First-principles data

- clean Ru(0001), Cl atom (bonded to Mo, and to Ru of the surface; one of 2 alike) of intact adsorbed MoCl5, at a coverage of 0.99/nm²: r2SCAN ΔSCF on r2SCAN+rVV10 geometries (remark: its lab check passed, but had no case like this) binding energy E_b of the chlorine 2p3/2 level with respect to the Fermi energy after calibration to one experimental line 198.64 eV
- Al2O3 (amorphous, 7.2 surface F per nm²), Cl atom (bonded to Ta, and to Al of the surface; Cl-Ta 2.72 Å, Cl-surface Al 2.31 Å) of intact adsorbed TaCl5, at a coverage of 0.90/nm²: PBEsol ΔSCF on r2SCAN+rVV10 geometries (remark: its lab check passed, but had no case like this; one small patch, and a learned potential made the glass; the surface is metastable, as it has a lower form; a bond of the surface opens) chlorine 2p3/2 ionisation energy referred to the adsorbate-free surface's vacuum level after calibration against a single measured line 205.28 eV
- fluorinated monoclinic HfO2(001), with 7.6 bridging F per nm², Cl atom (bonded to Mo) of intact adsorbed MoO2Cl2, coverage 0.95 per nm²: HSE06 ΔSCF on r2SCAN+rVV10 geometries (remark: its lab check passed, but had no case like this; one of several forms of this termination; the surface is metastable, as it has a lower form; partly dissociated, with a bond stretched by over 18%) chlorine 2p3/2 ionisation energy referred to the adsorbate-free surface's vacuum level after calibration against a single measured line 205.06 eV
- (101)-oriented α-cristobalite SiO2 with a single-silanol surface concentration of 4.9 × 10¹⁴ cm⁻², Cl atom (in C4H9Cl2HfO; bonded to Hf; one of 2 alike) of the adsorbed product of the step O-HfCl3* + tBuOH → O-HfCl2(OtBu)* + HCl (earlier: HfCl4 binds at O-H and loses Cl as HCl), at a coverage of 0.61/nm²: r2SCAN ΔSCF on r2SCAN+rVV10 geometries (remark: its lab check passed, but had no case like this; the product may have lower forms) chlorine 2p3/2 ionisation energy referred to the adsorbate-free surface's vacuum level after calibration against a single measured line 204.37 eV
- bare RuAl(110), Cl atom (bonded to Si, and to Ru of the surface; one of 2 alike) of intact adsorbed SiCl4, coverage 1.00 per nm²: RPBE ΔSCF on r2SCAN+rVV10 geometries (remark: its lab check passed, but had no case like this; at best metastable, as a reacted form is lower) binding energy E_b of the chlorine 2p3/2 level with respect to the Fermi energy after calibration to one experimental line 200.62 eV
- bare amorphous InGaZnO4, Cl atom (bonded to Si, and to Ga of the surface) of intact adsorbed SiHCl3, coverage 0.86 per nm²: HSE06 ΔSCF on r2SCAN+rVV10 geometries (remark: its lab check passed, but had no case like this; one small patch, and a learned potential made the glass; partly dissociated, with a bond stretched by over 18%; at best metastable, as a reacted form is lower) chlorine 2p3/2 ionisation energy referred to the adsorbate-free surface's vacuum level after calibration against a single measured line 205.25 eV
- clean (100)-oriented TiN surface, Cl atom (bonded to B, and to Ti of the surface; one of 3 alike) of intact adsorbed BCl3, at a coverage of 0.86/nm²: PBEsol ΔSCF on r2SCAN+rVV10 geometries (remark: its lab check passed, but had no case like this) binding energy E_b of the chlorine 2p3/2 level with respect to the Fermi energy after calibration to one experimental line 200.04 eV
- bare Rh(111), Cl atom (bonded to Al, and to Rh of the surface; one of 2 alike) of intact adsorbed AlCl3, coverage 1.01 per nm²: PBEsol ΔSCF on r2SCAN+rVV10 geometries (remark: its lab check passed, but had no case like this; at best metastable, as a reacted form is lower) binding energy E_b of the chlorine 2p3/2 level with respect to the Fermi energy after calibration to one experimental line 198.52 eV
- clean Ir(111), Cl atom (in Cl3MoO; bonded to Mo) of reacted MoOCl4 (split into Cl3MoO (on Ir) and Cl (on Ir)), at a coverage of 0.98/nm²: RPBE ΔSCF on r2SCAN+rVV10 geometries (remark: its lab check passed, but had no case like this; other products may be lower; a charge-transfer final state, so the main line may lie higher) binding energy E_b of the chlorine 2p3/2 level with respect to the Fermi energy after calibration to one experimental line 198.05 eV
- hydrogen-passivated Si(110) surface with one H per outermost Si atom, Cl atom (in Cl2HMoO2; bonded to Mo; one of 2 alike) of reacted MoO2Cl2 (turned into Cl2HMoO2 (with H from the slab, on Si)), at a coverage of 0.80/nm²: r2SCAN ΔSCF on r2SCAN+rVV10 geometries (remark: its lab check passed, but had no case like this; other products may be lower; less sure, as electrons probably drifted into a level that the hole pulls down; a charge-transfer final state, so the main line may lie higher) chlorine 2p3/2 ionisation energy referred to the adsorbate-free surface's vacuum level after calibration against a single measured line 203.22 eV
- gaseous dichlorodioxotungsten (WO2Cl2), Cl atom (bonded to W; one of 2 alike), free gas-phase molecule: r2SCAN ΔSCF on r2SCAN+rVV10 geometries (remark: its lab check passed, but lacked some of these elements) Cl 2p3/2 binding energy (referenced to the vacuum level, calibrated to one measured line) 206.87 eV, E_B(Cl 2p3/2) − E_B(Cl 2p3/2, Cl bonded to H in HCl gas) -0.52 eV, initial-state contribution to the Cl 2p3/2 core-level shift relative to Cl bonded to H in gas-phase HCl 0.87 eV, final-state effect on the Cl 2p3/2 core-electron binding energy shift from Cl bonded to H in gaseous HCl -1.39 eV
- bare Mo(110), Cl atom (in Cl3Si; bonded to Si, and to Mo of the surface) of the adsorbed product of the step SiCl4 → SiCl3* + Cl*, coverage 0.89 per nm²: r2SCAN ΔSCF on r2SCAN+rVV10 geometries (remark: its lab check passed, but had no case like this; the product may have lower forms) binding energy E_b of the chlorine 2p3/2 level with respect to the Fermi energy after calibration to one experimental line 199.37 eV
- β-Si3N4(0001) with 6.0 NH2 and 6.0 NH per nm², Cl atom (in BCl2; bonded to B; one of 2 alike) of the adsorbed product of the step N-H* + BCl3 → N-BCl2* + HCl, coverage 0.67 per nm²: PBEsol ΔSCF on r2SCAN+rVV10 geometries (remark: its lab check passed, but had no case like this; the product may have lower forms) chlorine 2p3/2 ionisation energy referred to the adsorbate-free surface's vacuum level after calibration against a single measured line 204.14 eV
- bare NiSi(010), in the setting Pnma, whose b is the shortest axis, Cl atom (bonded to Mo, and to Si of the surface; one of 2 alike) of intact adsorbed MoOCl4, coverage 0.89 per nm²: r2SCAN ΔSCF on r2SCAN+rVV10 geometries (remark: its lab check passed, but had no case like this; the thin slab distorts; the surface is metastable, as it has a lower form; at best metastable, as a reacted form is lower) binding energy E_b of the chlorine 2p3/2 level with respect to the Fermi energy after calibration to one experimental line 199.00 eV
- AlN(0001) with 3/4 ML of F (1 ML = one per top-layer Al atom), Cl atom (bonded to Hf; one of 2 alike) of intact adsorbed HfCl4, at a coverage of 1.00/nm²: PBEsol ΔSCF on r2SCAN+rVV10 geometries (remark: its lab check passed, but had no case like this; the slab has an unscreened polarization field; the slab's own field lowers the top's lines by roughly 0.55 eV against the substrate's; a bond of the surface opens) chlorine 2p3/2 ionisation energy referred to the adsorbate-free surface's vacuum level after calibration against a single measured line 204.86 eV